First-principles data

Compound & Case & Functional & Remark & ⁶⁹Ga isotropic hyperfine coupling [MHz] & ⁶⁹Ga anisotropic hyperfine parameter b (A∥ = a + 2b) [MHz] \\
\hline
beta-Ga$_2$O$_3$ & substitutional Li impurity at the Ga site neighboring a substitutional Hf impurity at the Ga site, charge +1, spin 1, on the Ga site with 4 O at a mean 1.84 Å and the Ga site with 6 O at a mean 2.00 Å, about C1 symmetry, nucleus: Ga with 6 O at 1.93 to 2.06 Å, 2.01 Å from the atom with the most spin & PBEsol on HSE06 geometries & the isotropic part lacks core polarization & -37.0 & -0.47 \\